Calculated properties

Calculations on the third transition state in the aqueous cleavage of the Si-P bond of SiF3-PH2 (a cluster model of phosphorus-doped silicon) by HF (3 further explicit waters, etchant at 1 mol/L, associative path; at this point: Si-O forms) with B3LYP-D4/C-PCM yield a distance between the central Si and the leaving P of 2.434 Å, a magnitude of the imaginary vibrational frequency of 71 cm-1, a Si-O distance (forming bond) of 3.259 Å and an angle between the incoming and leaving groups at the reaction center of 82 °.